LaRuGa5 (P4/mmm) | PBEsol (remark: doubtful) | density of states within about 0.2 eV of the Fermi level 0.349 states/eV per atom
ordered Cs0.5Na0.5MgAs (No. 99) | PBEsol | formation energy -0.63 eV per atom
Pt2Al (No. 225) | PBEsol | elastic constant C44 49.54 GPa | Poisson's ratio (Hill average) 0.360 | longitudinal speed of sound in a polycrystal 4.311 km/s | transverse speed of sound in a polycrystal 2.014 km/s | elastic Debye temperature 268.4 K
PdPbBr6 (R-3m) | r²SCAN | density 4.709 g/cm³ | mean distance to the nearest neighbour 2.566 Å | lattice constant a 11.42 Å | lattice constant c 7.423 Å | mean distance from the Br site to its first shell of neighbours 2.496 Å
ScY2P (No. 166) | MACE-MPA-0 (machine-learned potential) | shear modulus (Hill average) 22.37 GPa | Young's modulus (Hill average) 58.45 GPa | elastic constant C11 92.08 GPa | elastic constant C12 31.94 GPa | elastic constant C13 25.91 GPa | elastic constant C33 100.7 GPa
ordered Mg0.8Zn0.2Te (No. 119) | SCAN+rVV10 | formation energy -0.85 eV per atom
Ti2Nb2CN3 (No. 99) | r²SCAN | formation energy -1.40 eV per atom
ordered Hf0.2Zr0.8S0.6Se1.4 (No. 156), +3% strain along [11-20], no Poisson relaxation | r2SCAN+D3(BJ) | mean distance to the nearest neighbour 2.632 Å | shortest distance from Hf to its first shell of neighbours 2.663 Å | longest distance from Hf to its first shell of neighbours 2.688 Å
La3RuZn2 (No. 123) | LAK | density of states within about 0.2 eV of the Fermi level 0.935 states/eV per atom
HfTiO4 (I41/amd) | PBEsol | elastic constant C44 24.84 GPa | highest zone-centre vibration of the computed cell 915.4 cm⁻¹ | Poisson's ratio (Hill average) 0.386 | longitudinal speed of sound in a polycrystal 6.451 km/s | transverse speed of sound in a polycrystal 2.781 km/s | elastic Debye temperature 409.0 K
ordered K0.2Na0.8I (No. 166) | r²SCAN (remark: without LO-TO splitting) | highest zone-center phonon frequency 167 cm⁻¹
MoPt2Au (No. 123) | EAM (force field) | elastic constant C44 58.48 GPa | Poisson's ratio (Hill average) 0.416 | longitudinal speed of sound in a polycrystal 3.623 km/s | transverse speed of sound in a polycrystal 1.372 km/s | elastic Debye temperature 184.5 K